Simulation summary

PET-OMat-S (machine-learned potential) gives Ta4SiC2P [P-6m2] a bulk modulus of 217 GPa.

DFT (r2SCAN) predicts that MgPd5Cd2 [I4/mmm] has a bulk modulus of 135 GPa.

PET-MAD-S 1.6 (machine-learned potential) predicts that AgCuHgGeS4 [I-4] has a bulk modulus of 63 GPa.

SG4 gives full-Heusler TiFe2Ge [Fm-3m] a bulk modulus of 234 GPa.

MACE-MPA-0 (machine-learned potential) predicts that YFeTl5 [I4/mmm] has a bulk modulus of 41 GPa.

DFT (PBEsol) predicts that Au6NiBi [P4/mmm] has a bulk modulus of 143 GPa.

MACE-MPA-0 (machine-learned potential) predicts that TiPtIn [P-62m] has a bulk modulus of 142 GPa.

MACE-MPA-0+D3(BJ) (machine-learned potential) gives Cs3Ag2I [P4/mmm] a bulk modulus of 11 GPa.

DFT (PBEsol) predicts that Li2MgGeTe4 [I-4] has a bulk modulus of 27 GPa.

r2SCAN+D3(BJ) predicts that TeAsI [P3m1] has a bulk modulus of 25 GPa.

SevenNet-l3i5+D3(BJ) (machine-learned potential) predicts that TiSHBr [R3m] has a bulk modulus of 55 GPa.

PET-OMAD-S (machine-learned potential) gives TaRu4Al3 [P4/mmm] a bulk modulus of 217 GPa.

SevenNet-l3i5 (machine-learned potential) gives Nb7Pt [R-3m] a bulk modulus of 186 GPa.

HSE06+D3 predicts that BiBr3 [R-3] has a bulk modulus of 8 GPa.

MACE-MPA-0 (machine-learned potential) predicts that Ni2PtAl3 [P3m1] has a bulk modulus of 139 GPa.

PET-OMat-S (machine-learned potential) predicts that MgPd5Al2 [I4/mmm] has a bulk modulus of 131 GPa.

PET-OMat-S (machine-learned potential) gives NbCu8 [I4/mmm] a bulk modulus of 141 GPa.

PET-OMat-S (machine-learned potential) predicts that Mo3GaC2 [P63/mmc] (on the lattice of Cr3GaC2) has a bulk modulus of 523 GPa.

DFT (r2SCAN) gives TaNb2W4Ru [R-3m] a bulk modulus of 264 GPa.

DFT (PBEsol) predicts that BeHgZn3Te5 [Imm2] has a bulk modulus of 50 GPa.

PET-MAD-S 1.6 (machine-learned potential) predicts that Sc2AuGa3 [P3m1] has a bulk modulus of 89 GPa.

MEAM (force field) gives Fe5Ni7 [C2/m] a bulk modulus of 175 GPa.

Measurements on Rh (Fm-3m) find a bulk modulus of 282 GPa (fcc). MACE-MPA-0 (machine-learned potential) gives Rh [Fm-3m] a bulk modulus of 298 GPa.

MACE-MPA-0 (machine-learned potential) gives Ba2Ir2Al7Cd [P2/m] a bulk modulus of 59 GPa.